Within r2SCAN meta-GGA, Ca₁₀Al₆Ge₉ (R3̄m) is found to have a calculated density of 3.46 g/cm3, a formation energy with respect to competing phases of -2 meV/atom and a crystal binding energy relative to isolated atoms of 3.73 eV per atom.
Within r²SCAN+U, Cr₂O(PO₄) (Pnma) is found to have a calculated density of 4.08 g/cm3 and a formation energy with respect to competing phases of 38 meV/atom.
GdAuTe₂ (P4̄2₁m) was studied in r²SCAN+rVV10, where its calculated density equals 8.80 g/cm3, its formation energy with respect to competing phases equals 59 meV/atom and its crystal binding energy relative to isolated atoms equals 4.27 eV per atom.
Within r2SCAN meta-GGA, CdRuO4 (P-1) is found to have a calculated density of 6.22 g/cm3 and a crystal binding energy relative to isolated atoms of 4.16 eV per atom.
Within r²SCAN+rVV10, Ca₂Ge (dicalcium germanide) (Pnma) is found to have a calculated density of 3.09 g/cm3, a formation energy with respect to competing phases of -75 meV/atom and a crystal binding energy relative to isolated atoms of 3.57 eV per atom.
Bi₂Sn₂Se₅ (P3̄m1) was studied in r²SCAN+rVV10, where its calculated density equals 6.90 g/cm3, its formation energy with respect to competing phases equals 18 meV/atom and its crystal binding energy relative to isolated atoms equals 3.28 eV per atom. Experimentally, Bi2Sn2Se5 (orthorhombic) has a density of 6.7046 g/cm³ (calculated from X-ray cell).
Within r²SCAN+U, CaMg₁₄MnO₁₆ (P4/mmm) is found to have a calculated density of 3.68 g/cm3 and a formation energy with respect to competing phases of 43 meV/atom.
Mn₂FeAl₄ (C2/m) was studied in r2SCAN meta-GGA, where its calculated density equals 4.73 g/cm3, its formation energy with respect to competing phases equals 34 meV/atom, its crystal binding energy relative to isolated atoms equals 3.90 eV per atom and its Fermi-level density of states equals 0.45 per eV per atom.
Mn₁₄FeGa (Cmmm) was studied in r2SCAN meta-GGA, where its calculated density equals 6.51 g/cm3, its formation energy with respect to competing phases equals 31 meV/atom, its crystal binding energy relative to isolated atoms equals 3.31 eV per atom and its Fermi-level density of states equals 0.65 per eV per atom.
Within r2SCAN meta-GGA, Cu₂In₃ (P3̄m1) is found to have a calculated density of 8.13 g/cm3, a formation energy with respect to competing phases of 85 meV/atom, a crystal binding energy relative to isolated atoms of 2.98 eV per atom and a Fermi-level density of states of 0.35 per eV per atom.
Within r2SCAN meta-GGA, PuNi3-type YNi₃ is found to have a calculated density of 7.79 g/cm3, a formation energy with respect to competing phases of -3 meV/atom, a crystal binding energy relative to isolated atoms of 4.87 eV per atom and a Fermi-level density of states of 0.72 per eV per atom.
CsGaS₂-mC16 (C2/c) was studied in r²SCAN+rVV10, where its calculated density equals 3.67 g/cm3, its formation energy with respect to competing phases equals 26 meV/atom and its crystal binding energy relative to isolated atoms equals 3.75 eV per atom.
SrSn2O5 (Cmce) was studied in r2SCAN meta-GGA, where its calculated density equals 6.12 g/cm3, its formation energy with respect to competing phases equals 172 meV/atom and its crystal binding energy relative to isolated atoms equals 4.90 eV per atom.
Mg5Te4S (I-4m2) was studied in r²SCAN+rVV10, where its calculated density equals 3.57 g/cm3, its formation energy with respect to competing phases equals 38 meV/atom and its crystal binding energy relative to isolated atoms equals 3.34 eV per atom.
SrCrO4 (P21/c) was studied in r2SCAN meta-GGA, where its calculated density equals 3.94 g/cm3, its formation energy with respect to competing phases equals -164 meV/atom and its crystal binding energy relative to isolated atoms equals 5.33 eV per atom. As measured, SrCrO4 (P21/c) has a density of 3.895 g/cm³ (monoclinic, 288 K).
InAlN₂ (Pna2₁) was studied in r²SCAN+rVV10, where its calculated density equals 5.57 g/cm3, its formation energy with respect to competing phases equals 10 meV/atom and its crystal binding energy relative to isolated atoms equals 4.90 eV per atom.